Calculated properties

[TPSS] Pd2CuGe [Fm-3m, no. 225]: electronic density of states near the Fermi level (within about 0.2 eV) = 0.457 states/eV per atom, mean carrier speed at the Fermi energy = 7.320 10⁵ m/s
[SOGGA] Ti8Ni [I4/mmm]: electronic density of states near the Fermi level (within about 0.2 eV) = 1.835 states/eV per atom
[MS1] ordered In0.25Ga0.75Ni [R-3m, no. 166], uniaxial [11-20] strain of +4.5%: electronic density of states near the Fermi level (within about 0.2 eV) = 0.424 states/eV per atom
[DFT (LDA)] CoNiW2P4 [P-3m1, no. 164], sheared by +3% between the [0001] and [1-100] axes: electronic density of states near the Fermi level (within about 0.2 eV) = 0.332 states/eV per atom
[DFT-HSE06] Pd6SbTe2 [I4mm, no. 107], ε_biax = +1% in the (001) plane, all other strains zero: electronic density of states near the Fermi level (within about 0.2 eV) = 0.331 states/eV per atom, elastic strain energy = 2.322 meV/atom, average of the two in-plane principal stresses (tension taken as positive) = 1.886 GPa
[LDA (VWN)] TaWN2 [P-6m2], -1.2% biaxial strain in the (0001) plane: electronic density of states near the Fermi level (within about 0.2 eV) = 0.389 states/eV per atom, mean carrier speed at the Fermi energy = 5.859 10⁵ m/s
[GFN1-xTB (tight binding)] ZrSe3 [Cmcm, no. 63], at 2 GPa: electronic density of states near the Fermi level (within about 0.2 eV) = 0.486 states/eV per atom
[optB88-vdW] Sc3Sb2Se [Immm, no. 71]: electronic density of states near the Fermi level (within about 0.2 eV) = 0.409 states/eV per atom, isotropic shear modulus μ (Hill approximation) = 43.10 GPa, Young's modulus E in the Hill approximation = 107.7 GPa, Voigt-Reuss-Hill Poisson ratio ν_VRH = 0.249, longitudinal sound speed in the polycrystalline material = 4.942 km s⁻¹, v_t (polycrystal) = 2.858 km s⁻¹